First-principles data

PBEsol run on diamond cubic Si in Fd-3m, interstitial K, charge +1 finished: diagonal element of the isotropic on-site force-constant matrix of K = 12.7 eV/Å²